Crystal & Symmetry & Functional & Shear modulus of elasticity [GPa] & Young's modulus [GPa] & Poisson ratio & Density ρ [g/cc] & Modulus of hydrostatic compression [GPa] & Universal anisotropic index & expt. \\
\hline
AlCuRhTi & #216 & r2SCAN & 60.7 & 164 & 0.35 & 7.25 & 179 & 1.6 & - \\
Hf3Fe2In & P4/mmm & r2SCAN & 55.2 & 144 & 0.30 & 11.8 & 120 & 0.22 & - \\
Zr4AgIn & Cmmm & r2SCAN & 29.3 & 79.6 & 0.36 & 7.46 & 91.0 & 2.6 & - \\
AlAu4Ag3 & #123 & r2SCAN & 26.8 & 75.2 & 0.40 & 13.9 & 128 & 1.6 & - \\
Sn3IrY3 & #12 & r2SCAN & 40.9 & 106 & 0.29 & 7.73 & 84.7 & 0.39 & - \\
AlInCu2Te4 & #82 & r2SCAN+rVV10 & 24.0 & 62.8 & 0.31 & 5.70 & 55.3 & 0.74 & - \\
Zr2RhIrAs2 & Pm & r2SCAN & 65.7 & 174 & 0.32 & 9.19 & 164 & 0.14 & - \\
GdSO5H & #14 & r2SCAN & 36.3 & 96.4 & 0.33 & 5.11 & 89.7 & 2.7 & - \\
AlCuTeO6 & #102 & r2SCAN & 121 & 305 & 0.26 & 5.83 & 208 & 1.0 & - \\
TiAg3S4 & #215 & r2SCAN+rVV10 & 8.1 & 22.2 & 0.37 & 3.90 & 28.2 & 3.9 & - \\
SnZn5Pr2 & #63 & r2SCAN & 48.0 & 119 & 0.24 & 7.22 & 75.1 & 0.20 & - \\
C12H13N3O4 & Cc & r2SCAN+rVV10 & 5.2 & 14.0 & 0.35 & 1.48 & 13.2 & 6.0 & - \\
PtYLa & #129 & r2SCAN & 10.1 & 28.9 & 0.43 & 8.37 & 64.1 & 7.9 & - \\
Zn2AuPd & #123 & r2SCAN & 22.7 & 64.8 & 0.43 & 12.2 & 147 & 39 & - \\
GaInCu2Te4 & #121 & r2SCAN+rVV10 & 24.5 & 63.9 & 0.31 & 6.03 & 55.1 & 0.78 & - \\
Ti4AlC2Bi & #187 & r2SCAN & 89.2 & 219 & 0.23 & 6.30 & 134 & 0.03 & - \\
vacancy-ordered double perovskite rubidium hexachlorotitanate & #225 & r2SCAN+rVV10 & 10.1 & 25.7 & 0.27 & 3.00 & 18.9 & 0.58 & density 2.92 g/cm³ (298 K) \\
FeCuAgO4 & #12 & r2SCAN+U & 24.6 & 68.7 & 0.40 & 5.91 & 111 & 3.4 & - \\
CuLaO3 & #40 & r2SCAN & 55.1 & 144 & 0.31 & 5.98 & 123 & 0.55 & - \\
InSb2Se & #12 & r2SCAN+rVV10 & 11.9 & 28.8 & 0.21 & 5.81 & 10.0 & 5.6 & - \\
YLa2P3 & #164 & r2SCAN+rVV10 & 52.5 & 130 & 0.24 & 4.90 & 82.0 & 0.58 & - \\
C-type aluminum metaphosphate & #9 & r2SCAN & 65.3 & 149 & 0.14 & 2.94 & 68.7 & 0.24 & density 2.9 g/cm³ (monoclinic, single crystal, direct density measurement) \\
Al4Ga5Zn2 & #2 & r2SCAN & 6.4 & 18.8 & 0.46 & 5.43 & 70.7 & 6.5 & - \\
HfSbTe & #71 & r2SCAN+rVV10 & 56.2 & 138 & 0.23 & 9.45 & 84.4 & 0.84 & - \\
Sr2Cu3O4Cl2 & I4/mmm & r2SCAN & 32.5 & 83.4 & 0.28 & 4.40 & 43.4 & 3.5 & - \\
CuScZrSe4 & Imma & r2SCAN & 29.4 & 77.7 & 0.32 & 5.25 & 71.8 & 0.30 & - \\
FeBa2SbSe5 & #62 & r2SCAN+rVV10 & 17.3 & 43.7 & 0.26 & 5.30 & 30.5 & 0.74 & - \\
BOS & #1 & r2SCAN+rVV10 & 17.9 & 46.1 & 0.28 & 2.22 & 15.3 & 47 & - \\
Na6O(SO4)2 & Fm-3m & r2SCAN & 24.0 & 61.8 & 0.29 & 2.58 & 48.7 & 0.09 & - \\
yttrium platinum bismuthide & #216 & r2SCAN+rVV10 & 48.0 & 124 & 0.30 & 11 & 101 & 0.00 & - \\
Ru5MnSi4 & #123 & r2SCAN & 110 & 288 & 0.31 & 8.87 & 250 & 0.54 & - \\
Fe3ZnSr4O12 & #229 & r2SCAN+U & 85.4 & 214 & 0.25 & 5.61 & 145 & 0.07 & - \\